{"compound": "CH3-terminated amorphous SiO2 (4.1 Si-CH3 nm⁻²)", "system": "C atom (in a molecule with no bond to the surface; bonded to 3 H and C; one of 4 alike) of intact adsorbed Hf(NEtMe)4, coverage 0.69 per nm²", "method": "r2SCAN ΔSCF on r2SCAN+rVV10 geometries", "remark": "its lab check passed, but had no case like this; one small patch, and a learned potential made the glass", "core-level C 1s binding energy (from the vacuum level of the adsorbate-free surface, calibrated to one measured line) [eV]": 289.28}
{"compound": "hydroxylated monoclinic HfO2(-111), with 2.3 terminal OH and 2.3 bridging OH per nm²", "system": "C atom (in C2H5S; bonded to 2 H, C and S) of the adsorbed product of the step OH* + EtSH → SEt* + H2O, coverage 0.76 per nm²", "method": "PBEsol ΔSCF on r2SCAN+rVV10 geometries", "remark": "its lab check passed, but had no case like this; the product may have lower forms", "core-level C 1s binding energy (from the vacuum level of the adsorbate-free surface, calibrated to one measured line) [eV]": 289.71}
{"compound": "clean (0001) surface of ruthenium", "system": "C atom (in CH3Al; bonded to 3 H and Al) of reacted AlMe2Cl (split into CH3Al (on Ru), CH3 (on Ru) and Cl (on Ru)), coverage 0.99 per nm²", "method": "RPBE ΔSCF on r2SCAN+rVV10 geometries", "remark": "its lab check passed, but had no case like this; other products may be lower", "core-level C 1s binding energy (from the Fermi level, calibrated to one measured line) [eV]": 283.50}
{"compound": "Mo(110), with half a layer of O in threefold hollows (2×1)", "system": "C atom (bonded to 2 H and C, and to 2 Mo of the surface) of intact adsorbed C2H4, coverage 0.89 per nm²", "method": "r2SCAN ΔSCF on r2SCAN+rVV10 geometries", "remark": "a bond of the surface opens", "core-level C 1s binding energy (from the Fermi level, calibrated to one measured line) [eV]": 283.72}
{"compound": "fully OH-functionalized Si(111), one OH per top-layer atom", "system": "C atom (in C3H9Si; bonded to 3 H and Si; one of 3 alike) of the adsorbed product of the step O-H* + SiMe3(NMe2) → O-SiMe3* + HNMe2, coverage 0.87 per nm²", "method": "HSE06 ΔSCF on r2SCAN+rVV10 geometries", "remark": "its lab check passed, but had no case like this; an idealized termination; the product may have lower forms", "core-level C 1s binding energy (from the vacuum level of the adsorbate-free surface, calibrated to one measured line) [eV]": 288.57}
{"compound": "O-covered Ir(111) (0.25 ML, fcc sites, 2×2)", "system": "C atom (bonded to H and 2 C, and to O of the surface) of intact adsorbed benzene, coverage 0.98 per nm²", "method": "r2SCAN ΔSCF on r2SCAN+rVV10 geometries", "remark": "its lab check passed, but had no case like this; a bond of the surface opens", "core-level C 1s binding energy (from the Fermi level, calibrated to one measured line) [eV]": 285.38}